Calculations on TiGa (P4/nmm) with r2SCAN (remark: without LO-TO splitting) yield a highest optical phonon frequency at Γ of 230 cm-1.
With SevenNet-l3i5 (machine-learned potential), we obtain for ordered In0.5Al0.5Sb (Pmn21) (+1.5% biaxial strain in the (100) plane) (remark: without LO-TO splitting) a highest optical phonon frequency at Γ of 252 cm-1.
Calculations on Hg6SSe5 (P3m1) with PET-OMat-S (machine-learned potential) (remark: without LO-TO splitting) yield a highest optical phonon frequency at Γ of 229 cm-1.
Calculations on LiAuO (Fddd) with MACE-MPA-0 (machine-learned potential) (remark: without LO-TO splitting) yield a highest optical phonon frequency at Γ of 480 cm-1.
Calculations on MgSn (R-3m) with r2SCAN (remark: without LO-TO splitting) yield a highest optical phonon frequency at Γ of 260 cm-1.
Calculations on cubic Rb2TeBr6 with PET-OMat-S (machine-learned potential) (remark: without LO-TO splitting) yield a highest optical phonon frequency at Γ of 186 cm-1.
Calculations on double perovskite Cs2AgInF6 (Fm-3m) with PBE (remark: without LO-TO splitting) yield a highest optical phonon frequency at Γ of 453 cm-1.
With CHGNet 0.3.0 (machine-learned potential), we obtain for ordered Ga0.25Al0.75N (P-43m) (remark: without LO-TO splitting) a highest optical phonon frequency at Γ of 646 cm-1.